Task: estimate the B3LYP result for GeSi3O8 (C2/m).
Answer: calculated minimum vertical band gap 6.414 eV

Task: estimate the r²SCAN result for ScInAl2N4 (#10) (at a pressure of 4 GPa).
Answer: maximum distance from Al to its first-shell neighbors 2.097 Å and relative volume change -1.661 %

Task: estimate the PBEsol+U result for LiNbO3-type ZnTiO3 (#161).
Answer: average electronic part of the relative permittivity 5.464, directionally averaged long-wavelength refractive index 2.337 and ne − no -0.114

Task: estimate the r²SCAN+SOC result for TaNb3Mo4 (#47) ([010] axis strained uniaxially by -0.8%).
Answer: atomic volume 16.6 Å^3/atom

Q: What does r²SCAN give for HfZrO4 (#7) ((001) in-plane biaxial strain of +0.5%)?
A: The atomic volume is 11.3 Å^3/atom.

Task: estimate the HISS result for Mg2YNi2 (#139).
Answer: calculated band-gap energy 0.00 eV

Task: estimate the WC result for BaAlIn3 (#107).
Answer: atomic volume 27.4 Å^3/atom

Q: What does SevenNet-0 (machine-learned potential) give for In4NPAs2 (#156) ((10-10) in-plane biaxial strain of -1.5%)?
A: The strain energy per atom is 2.483 meV per atom and the mean in-plane normal stress in the tension-positive convention is -1.066 GPa.